DFT results

We ran r2SCAN on ScGaO3 [Pnma] and found that its electrons per atom (filled shells, O 2p) is 5.0 and its band centre from the valence band top (filled shells, O 2p) is -1.92 eV.

We ran r2SCAN on Y6CuS5 [C2/m] and found that its interband ε2 (0.5 eV) is 34, its interband ε2 (0.75 eV) is 35, its interband ε2 (1 eV) is 33, its interband ε2 (1.25 eV) is 29, its interband ε2 (1.5 eV) is 19 and its interband ε2 (2 eV) is 9.0.

When FeGa2(PO4)3 [C2] is calculated with HSE06, the sizes of the largest moments within atomic spheres (Fe) is 3.90 μB and the sizes of the largest moments within atomic spheres (O) is 0.11 μB.

When Co3PdGa4 [Pmmm] is calculated with r2SCAN (remark: metallic, and in good metals electrons carry most of the heat), the bulk over shear modulus is 2.40, the longitudinal sound speed is 5.33 km/s, the transverse sound speed is 2.76 km/s, the mean sound speed is 3.09 km/s, the Debye temperature is 396 K and the minimum lattice thermal conductivity is 1.1 W/(m K).

When BiInSe3 [Cmc21] is calculated with r²SCAN+rVV10 shifted to the HSE06 gap, the refractive index at 589 nm (along a) is 4.19, the refractive index at 589 nm (along b) is 4.33 and the refractive index at 589 nm (along c) is 4.09.

When L12 LuPd3 is calculated with r2SCAN, the mean Bader basin volume (Lu) is 12.8 Å³ and the mean Bader basin volume (Pd) is 17.9 Å³.

When YCu2Sn2 [P21/m] is calculated with r2SCAN, the nearest neighbours (Cu–Sn) is 2.50 Å and the nearest neighbours (Y–Cu) is 3.05 Å.

We ran r2SCAN on LaNbO4 [I41/amd] and found that its hole mass (in the ab plane) is 1.9 m_e and its hole mass (along c) is 3.1 m_e.

We ran r²SCAN+rVV10 on PaHI2 [P63/mmc] and found that its nearest neighbours (Pa–H) is 2.30 Å and its nearest neighbours (Pa–I) is 3.21 Å.

When PdPt5Sn2 [Pbam] is calculated with r2SCAN, the permittivity at 633 nm (ε1) is 7.7 and the permittivity at 633 nm (ε2) is 45.

When LiVTe3O12 [P2] is calculated with r2SCAN, the energy above hull is 51 meV/atom, the cohesive energy is 4.13 eV/atom, the density is 5.14 g/cm³ and the formation energy with spin-orbit coupling is -1.341 eV/atom.

We ran r²SCAN+rVV10 on Ce4N2Te2Se [C2/m] and found that its field gradient Vzz (N) is -1.09 ×10²¹ V/m², its field gradient's asymmetry (N) is 0.12, its quadrupole coupling size (N) is 0.540 MHz, its highest NQR line (N) is 0.421 MHz, its field gradient Vzz (Te) is 1.06 ×10²¹ V/m² and its field gradient's asymmetry (Te) is 0.22.